DFT results

Crystal, Space group, Theory, Remark, Result, lab value
Au2GeTe2, P21/c, r2SCAN+rVV10, -, theoretical least direct gap with spin-orbit coupling 0.44 eV, -
LaNiRuP2, I-4m2, r²SCAN, -, elastic constant (C11) 199 GPa; elastic constant (C12) 73.8 GPa; elastic constant (C13) 97.8 GPa; elastic constant (C33) 137 GPa; elastic constant (C44) 36.8 GPa; elastic constant (C66) 63.8 GPa, -
InAu2Sr6, Immm, r²SCAN, -, states at Fermi level with spin-orbit coupling 0.77 per eV per atom, -
Sn2Se2S, Immm, HSE06, -, theoretical band gap 0.0 eV, -
Fe2NaCsBr8, P-1, r2SCAN+U+rVV10, -, electron density of states mass 26 m_e; effective density of conduction states at 300 K 3.4e+21 per cm³; distance to the next conduction band of its spin 0.00 eV; hole mass 4.6 m_e; hole density of states mass 4.5 m_e; effective density of valence states at 300 K 2.4e+20 per cm³, -
PuCeLi2F8, I-4, r2SCAN+U, -, nearest neighbours (Li–F) 1.89 Å; nearest neighbours (Pu–F) 2.36 Å; nearest neighbours (Ce–F) 2.38 Å, -
LiNd6O4(BO3)3F2, C2/c, r²SCAN, -, mean Bader basin volume (Li) 3.1 Å³; mean Bader basin volume (Nd) 16.5 Å³; mean Bader basin volume (B) 1.5 Å³; mean Bader basin volume (O) 15.1 Å³; mean Bader basin volume (F) 13.4 Å³, -
Al3Nb2Hf2, P6/mmm, r²SCAN, "metallic, and in good metals electrons carry most of the heat", electronic thermal conductivity by Wiedemann Franz at 300 K 14 W/(m K); bulk over shear modulus 1.44; longitudinal sound speed 5.76 km/s; transverse sound speed 3.46 km/s; mean sound speed 3.82 km/s; Debye temperature 436 K; minimum lattice thermal conductivity 1.0 W/(m K), -
P2O5, P41212, r²SCAN, -, energy of formation -2.1 eV/atom, "P4O10 (hexagonal, R3c): formation enthalpy = -2984 kJ/mol (298.15 K, relative to white P)"
Mn3O6H, Cm, r2SCAN+U shifted to the HSE06 gap, -, refractive index at long wavelengths 2.54; electronic permittivity 6.45; refractive index at 589 nm 2.83; birefringence at long wavelengths 0.209; birefringence at 589 nm 0.470; onset of direct absorption at 1 per μm 2.43 eV, -
C22H16N2O, P1, r2SCAN+rVV10, -, elastic constant (C44) 7.2 GPa; elastic constant (C55) 7.2 GPa; elastic constant (C66) 6.5 GPa; elastic constant (C14) -2.1 GPa; elastic constant (C15) -0.3 GPa; elastic constant (C16) -0.9 GPa, -
ThLiCsS3, Cmcm, r2SCAN+rVV10, -, nearest neighbours (Li–S) 2.42 Å; nearest neighbours (Th–S) 2.79 Å; nearest neighbours (Cs–S) 3.55 Å, -
V4W3Rh, Pmmm, r²SCAN, -, states at Fermi level with spin-orbit coupling 0.63 per eV per atom; cohesive energy with spin-orbit coupling 5.99 eV/atom, -
Cu2MnSnSeS3, Cm, r²SCAN, -, nearest neighbours (Cu–S) 2.29 Å; nearest neighbours (Mn–S) 2.42 Å; nearest neighbours (Cu–Se) 2.45 Å; nearest neighbours (Sn–S) 2.45 Å, -
Cu5Si, Cmmm, r²SCAN, -, resistivity times mean free path along worst axis 8.89 ×10⁻¹⁶ Ω m², -
InCa2Ge2, P4/mbm, r²SCAN, -, plasma frequency 3.76 eV; rms Fermi velocity 5.77 ×10⁵ m/s; resistivity times mean free path 22.1 ×10⁻¹⁶ Ω m²; lowest plasma frequency 3.09 eV; highest plasma frequency 4.06 eV; resistivity times mean free path along best axis 21.0 ×10⁻¹⁶ Ω m², -